Computed values

formula	case	functional	remark	result
reaction in which OH⁻, accompanied by N(CH₃)₄⁺, splits the Si–N bond of the silicon nitride model fragment Si(NHSiH₃)(OH)₂-NHSiH₃ in an aqueous medium	3 more waters included explicitly, 1 mol dm⁻³ etchant with its components already associated, proceeds associatively	r2SCAN-D4/SMD//B3LYP-D4	this method missed its lab check; the change with temperature is unreliable; ωB97M-V's Si-N barriers are far below those from measured etch rates	log10 of the Eyring rate per bond in s⁻¹ (80 °C, 1 mol/L of preassociated etchant) 4.3
the aqueous cleavage of the Si-N bond of Si(NHSiH3)(OH)2-NHSiH3 (a cluster model of silicon nitride) by H2PO4⁻	3 further explicit waters, etchant at 1 mol/L, associative path	PBE0-D3(BJ)/SMD//B3LYP-D4	this method missed its lab check; the change with temperature is unreliable; ωB97M-V's Si-N barriers are far below those from measured etch rates	log10 of the Eyring rate per bond in s⁻¹ (80 °C, 1 mol/L of etchant) 3.0; log10 of the Eyring rate per bond in s⁻¹ (160 °C, 1 mol/L of etchant) 2.8
aqueous cleavage of the Si-Si bond of Si(OH)-Si at a corner of a ten-atom cage cut from silicon and capped with H, as on a (111) face (a cluster model of silicon) by acid hydrolysis with H3O⁺	microsolvated by 3 additional H2O, c(etchant) = 1 mol/L, direct path without an adduct	LC-ωPBE-D3(BJ)/SMD//B3LYP-D4	this method missed its lab check; the change with temperature is unreliable; probably too high, as the hydronium must stay beside the bond	log10 of the Eyring rate per bond in s⁻¹ (80 °C, 1 mol/L of etchant) -14.6; log10 of the Eyring rate per bond in s⁻¹ (160 °C, 1 mol/L of etchant) -11.6
the aqueous cleavage of the Y-O bond of Y(OH)2(H2O)-OY(OH)2(H2O) (a cluster model of Y2O3) by HF2⁻	3 further explicit waters, etchant at 1 mol/L, a path on which the metal first binds the new group	PBE0-D3(BJ)/SMD//B3LYP-D4	this method missed its lab check; the change with temperature is unreliable; the metal has fewer neighbors than in many solids, so may react far more easily than its film; the metal may hold too few waters; ωB97M-V's barriers on metals are below measured ones; forms with a further bridge, which can be much lower, were left out	log10 of the Eyring rate per bond in s⁻¹ (80 °C, 1 mol/L of etchant) 8.3
aqueous-phase HF attack cleaving the B–O linkage of a B(OH)₂-OSi(OH)₃ cluster representing borosilicate glass	without additional explicit water molecules, etchant 1 mol L⁻¹, associative route	r2SCAN-D4/SMD//B3LYP-D4	this method missed its lab check; the change with temperature is unreliable	log10 of the Eyring rate per bond in s⁻¹ (80 °C, 1 mol/L of etchant) -1.6
Si-Si scission by HF(aq) (Si model cluster: Si(SiH₃)(OH)₂-SiH₃)	6 additional explicit water molecules, 1 M etchant, associative mechanism	LC-ωPBE-D3(BJ)/SMD//B3LYP-D4	this method missed its lab check; the change with temperature is unreliable; rough, as its top isn't a saddle	log10 of the Eyring rate per bond in s⁻¹ (80 °C, 1 mol/L of etchant) -1.9
the aqueous oxidation of the Zn-S bond of Zn(OH)(H2O)2-SH (a cluster model of ZnS) by Br2	3 further explicit waters, etchant at 1 mol/L, multistep oxidation	ωB97M-V/C-PCM//B3LYP-D4	this method missed its lab check; the change with temperature is unreliable; the metal has fewer neighbors than in many solids, so may react far more easily than its film; the metal may hold too few waters; ωB97M-V's barriers on metals are below measured ones	log10 of the Eyring rate per bond in s⁻¹ (80 °C, 1 mol/L of etchant) 5.8
the aqueous cleavage of the Si-Si bond of SiF3-SiH(SiH3)2 (a cluster model of silicon) by OH⁻	3 further explicit waters, etchant at 1 mol/L, associative path	PBE0-D3(BJ)/SMD//B3LYP-D4	this method missed its lab check; the change with temperature is unreliable	log10 of the Eyring rate per bond in s⁻¹ (80 °C, 1 mol/L of etchant) 5.2
silicon oxidation by aqueous H₂O₂ in the cluster approximation (Si-Si bond of Si(OH)₃-SiH₂SiH₃)	stepwise oxidative pathway, 1 M etchant, 3 added explicit waters	LC-ωPBE-D3(BJ)/SMD//B3LYP-D4	this method missed its lab check; the change with temperature is unreliable	log10 of the Eyring rate per bond in s⁻¹ (80 °C, 1 mol/L of etchant) -8.2
breaking of the Si-Ge bond in a cluster model of SiGe, Si(GeH₃)(OH)F-GeH₃, on reaction with F⁻ in the aqueous phase	3 additional explicit water molecules, 1 M etchant, associative mechanism	LC-ωPBE-D3(BJ)/SMD//B3LYP-D4	this method missed its lab check; the change with temperature is unreliable; ωB97M-V's barriers for Ge and SiGe are far above those from measured etch rates	log10 of the Eyring rate per bond in s⁻¹ (80 °C, 1 mol/L of etchant) 3.2
HF attack on a SiF₃-OSiH₃ cluster representing SiO₂ with Si–O bond rupture in aqueous medium	6 additional explicit water molecules, 1 M etchant, associative mechanism	PBE0-D3(BJ)/SMD//B3LYP-D4	this method missed its lab check; the change with temperature is unreliable; rough, as its top isn't a saddle	log10 of the Eyring rate per bond in s⁻¹ (80 °C, 1 mol/L of etchant) 6.2
oxidative attack of H₂O₂ on the Ge–Se bond of the GeH₂(OH)–SeGeH₃ cluster model of GeSe in water	stepwise oxidative pathway, 1 M etchant, 3 added explicit waters	PBE0-D3(BJ)/SMD//B3LYP-D4	this method missed its lab check; the change with temperature is unreliable; B3LYP-D4 and ωB97M-V disagree, so the saddle may be misplaced	log10 of the Eyring rate per bond in s⁻¹ (80 °C, 1 mol/L of etchant) -5.5
aqueous-phase hydrolysis of the Si-O linkage by water in the Si(OSiH₃)F₂-OSiH₃ cluster representing SiO₂	2 additional explicit water molecules, pure water, associative mechanism	DLPNO-CCSD(T)/CBS//B3LYP-D4 plus ωB97M-V/SMD solvation	this method missed its lab check; the change with temperature is unreliable	log10 of the Eyring rate per bond in s⁻¹ (80 °C, in pure water) 0.6; log10 of the Eyring rate per bond in s⁻¹ (160 °C, in pure water) 1.0
aqueous-phase rupture of the Si-H bond of the Si model Si(SiH₃)(OH)₂-H by F⁻ accompanied by NH₄⁺	3 more waters included explicitly, 1 mol dm⁻³ etchant with its components already associated, proceeds associatively	r2SCAN-D4/SMD//B3LYP-D4	this method missed its lab check; the change with temperature is unreliable	log10 of the Eyring rate per bond in s⁻¹ (80 °C, 1 mol/L of preassociated etchant) 5.2
wet-etch step in which OH⁻ cleaves the Si-O bond of SiH(GeH₃)₂-OH, a cluster representing SiGe, in aqueous solution	3 additional explicit water molecules, 1 M etchant, associative mechanism	ωB97M-V/C-PCM//B3LYP-D4	this method missed its lab check; the change with temperature is unreliable	log10 of the Eyring rate per bond in s⁻¹ (80 °C, 1 mol/L of etchant) 4.9
the aqueous oxidation of the Si-Ge bond of SiH2(GeH3)-GeH3 (a cluster model of SiGe) by HO2⁻	4 further explicit waters, etchant at 1 mol/L, multistep oxidation	ωB97M-V/C-PCM//B3LYP-D4	this method missed its lab check; the change with temperature is unreliable; ωB97M-V's barriers for Ge and SiGe are far above those from measured etch rates	log10 of the Eyring rate per bond in s⁻¹ (80 °C, 1 mol/L of etchant) 5.7
H₃PO₄ attack on a Si(OH)₂F-OSi(OH)₃ cluster representing SiO₂ with Si–O bond rupture in aqueous medium	etchant 1 mol dm⁻³, 1 additional explicit solvent water, associative mechanism	ωB97M-V/C-PCM//B3LYP-D4	this method missed its lab check; the change with temperature is unreliable	log10 of the Eyring rate per bond in s⁻¹ (80 °C, 1 mol/L of etchant) 3.4; log10 of the Eyring rate per bond in s⁻¹ (160 °C, 1 mol/L of etchant) 3.2
cleavage by aqueous H₃PO₄ of the Zr–N bond in a Zr(OH)₃-NHZr(OH)₃ cluster modeling the oxidized surface of zirconium nitride	with 3 extra explicit water molecules and 1 M etchant, route where the new group first attaches to the metal	LC-ωPBE-D3(BJ)/SMD//B3LYP-D4	this method missed its lab check; the change with temperature is unreliable; the metal has fewer neighbors than in many solids, so may react far more easily than its film; the metal may hold too few waters; ωB97M-V's barriers on metals are below measured ones; forms with a further bridge, which can be much lower, were left out	log10 of the Eyring rate per bond in s⁻¹ (80 °C, 1 mol/L of etchant) 2.9
aqueous cleavage of the Si-O bond of Si(OPO(OH)2)(OSiH3)2-OSiH3 (a cluster model of SiO2) by H3PO4	3 additional explicit water molecules, 1 M etchant, associative mechanism	LC-ωPBE-D3(BJ)/SMD//B3LYP-D4	this method missed its lab check	log10 of the Eyring rate per bond in s⁻¹ (25 °C, 1 mol/L of etchant) 4.7
cleavage of the Si-N bond in SiF₃-NHSiH₃ (a Si3N4 model cluster) by aqueous F⁻	6 additional explicit water molecules, 1 M etchant, associative mechanism	LC-ωPBE-D3(BJ)/SMD//B3LYP-D4	this method missed its lab check; the change with temperature is unreliable; another path, with a much lower barrier, may be taken instead; ωB97M-V's Si-N barriers are far below those from measured etch rates	log10 of the Eyring rate per bond in s⁻¹ (80 °C, 1 mol/L of etchant) 8.3
oxidation of the Ge-Ge bond in the GeH(GeH₃)(OH)-GeH₃ cluster (a model for germanium) by CH3C(O)OOH in the presence of HF in aqueous medium	3 additional explicit water molecules, 1 M preassociated etchant, stepwise oxidation	PBE0-D3(BJ)/SMD//B3LYP-D4	this method missed its lab check; the change with temperature is unreliable; B3LYP-D4 and ωB97M-V disagree, so the saddle may be misplaced; ωB97M-V's barriers for Ge and SiGe are far above those from measured etch rates	log10 of the Eyring rate per bond in s⁻¹ (80 °C, 1 mol/L of preassociated etchant) -2.4
aqueous cleavage of the Ge-O bond of GeH(GeH3)2-OH (a cluster model of germanium) by water	3 additional explicit water molecules, pure water, associative mechanism	ωB97M-V/C-PCM//B3LYP-D4	this method missed its lab check; the change with temperature is unreliable	log10 of the Eyring rate per bond in s⁻¹ (80 °C, in pure water) -4.5; log10 of the Eyring rate per bond in s⁻¹ (160 °C, in pure water) -2.8
aqueous Si-N bond scission in SiH(OH)₂-NHSiH₃ (a cluster representing silicon nitride) by HF in the presence of H₃O⁺	3 more waters included explicitly, 1 mol dm⁻³ etchant with its components already associated, proceeds associatively	ωB97M-V/C-PCM//B3LYP-D4	this method missed its lab check; the change with temperature is unreliable; ωB97M-V's Si-N barriers are far below those from measured etch rates	log10 of the Eyring rate per bond in s⁻¹ (80 °C, 1 mol/L of preassociated etchant) 8.7
the aqueous cleavage of the In-N bond of InF2(H2O)-NHIn(OH)2(H2O) (a cluster model of InN) by HF with H3O⁺	3 further explicit waters, etchant at 1 mol/L, its parts already together, a path on which the metal first binds the new group	LC-ωPBE-D3(BJ)/SMD//B3LYP-D4	this method missed its lab check; the change with temperature is unreliable; the metal has fewer neighbors than in many solids, so may react far more easily than its film; the metal may hold too few waters; ωB97M-V's barriers on metals are below measured ones; forms with a further bridge, which can be much lower, were left out	log10 of the Eyring rate per bond in s⁻¹ (80 °C, 1 mol/L of preassociated etchant) 0.2
aqueous cleavage of the Sn-O bond of Sn(CH3)(OH)2-OSn(OH)2CH3 (a cluster model of a tin-oxo resist) by two HF	explicit solvation by 3 extra waters, 1 molar etchant in preassociated form, bond from metal to entering group formed first	ωB97M-V/SMD//B3LYP-D4	this method missed its lab check; the change with temperature is unreliable; the metal has fewer neighbors than in many solids, so may react far more easily than its film; the metal may hold too few waters; ωB97M-V's barriers on metals are below measured ones; forms with a further bridge, which can be much lower, were left out	log10 of the Eyring rate per bond in s⁻¹ (80 °C, 1 mol/L of preassociated etchant) 7.4
Ge–Ge bond oxidation in GeH₂(GeH₃)-GeH₃ (a germanium cluster model) by HOCl in aqueous solution	concerted oxidation with 3 additional explicit waters, etchant concentration 1 mol L⁻¹	r2SCAN-D4/SMD//B3LYP-D4	this method missed its lab check; B3LYP-D4 and ωB97M-V disagree, so the saddle may be misplaced; only the oxidant's O transfer was searched, and its Cl transfer may be much faster; ωB97M-V's barriers for Ge and SiGe are far above those from measured etch rates	log10 of the Eyring rate per bond in s⁻¹ (25 °C, 1 mol/L of etchant) -2.6
the aqueous cleavage of the Si-N bond of Si(OSi(OH)3)(OH)2-NHSiH3 (a cluster model of nitride with silica on it) by HF with HCl	3 further explicit waters, etchant at 1 mol/L, its parts already together, associative path	PBE0-D3(BJ)/SMD//B3LYP-D4	this method missed its lab check; the change with temperature is unreliable; ωB97M-V's Si-N barriers are far below those from measured etch rates	log10 of the Eyring rate per bond in s⁻¹ (80 °C, 1 mol/L of preassociated etchant) 8.9
H₃PO₄ attack on a TaO(OH)₂-OTaO(OH)₂ cluster representing Ta₂O₅ with Ta–O bond rupture in aqueous medium	no extra explicit waters, [etchant] = 1 mol/L, route where the incoming group first coordinates the metal	PBE0-D3(BJ)/SMD//B3LYP-D4	this method missed its lab check; the change with temperature is unreliable; the metal has fewer neighbors than in many solids, so may react far more easily than its film; the metal may hold too few waters; ωB97M-V's barriers on metals are below measured ones; forms with a further bridge, which can be much lower, were left out	log10 of the Eyring rate per bond in s⁻¹ (80 °C, 1 mol/L of etchant) 3.5; log10 of the Eyring rate per bond in s⁻¹ (160 °C, 1 mol/L of etchant) 5.1
aqueous cleavage of the Si-O bond of Si(OH)3-OSO2OH (a cluster model of SiO2 in sulfuric acid) by OH⁻ with N(CH3)4⁺	3 more waters included explicitly, 1 mol dm⁻³ etchant with its components already associated, proceeds associatively	LC-ωPBE-D3(BJ)/SMD//B3LYP-D4	this method missed its lab check; the change with temperature is unreliable; rough, as its top isn't a saddle	log10 of the Eyring rate per bond in s⁻¹ (80 °C, 1 mol/L of preassociated etchant) 6.4
Si-O bond cleavage in Si(OSiH₃)₃-OH by H2O(aq) aided by AcOH, with Si(OSiH₃)₃-OH as a model cluster for SiO₂	3 additional explicit water molecules, 1 M etchant, associative mechanism	LC-ωPBE-D3(BJ)/SMD//B3LYP-D4	this method missed its lab check; the change with temperature is unreliable	log10 of the Eyring rate per bond in s⁻¹ (80 °C, 1 mol/L of etchant) 1.2
reaction of the OH⁻ anion with Ge(SiH₃)(OH)₂–SiH₃ (model compound for SiGe) that cleaves the Ge–Si linkage in water	etchant 1 mol dm⁻³, 1 additional explicit solvent water, associative mechanism	DLPNO-CCSD(T)/CBS//B3LYP-D4 plus ωB97M-V/SMD solvation	this method missed its lab check; the change with temperature is unreliable; with so few waters the barrier may be far off; ωB97M-V's barriers for Ge and SiGe are far above those from measured etch rates	log10 of the Eyring rate per bond in s⁻¹ (80 °C, 1 mol/L of etchant) 2.3
HF attack on a Si(OH)₃-OSi(OH)₃ cluster representing SiO₂ with Si–O bond rupture in aqueous medium	2 additional explicit water molecules, 1 M etchant, associative mechanism	LC-ωPBE-D3(BJ)/SMD//B3LYP-D4	this method missed its lab check; the change with temperature is unreliable	log10 of the Eyring rate per bond in s⁻¹ (80 °C, 1 mol/L of etchant) 2.2